DFT results

## BaTi4O9 [Pmmn], self-trapped hole
DFT (r2SCAN) results
polaron stabilization energy: 0.71 eV
energy level above the valence band maximum: 1.78 eV
structural distortion energy ΔE_dist: 1.07 eV
hopping energy barrier E_hop: 0.18 eV

## BaSrSi [Pnma], (101) surface, ending in Ba over Si
DFT (r2SCAN) results
Ba surface-atom displacement along the outward normal, referenced to the slab center: 0.21 Å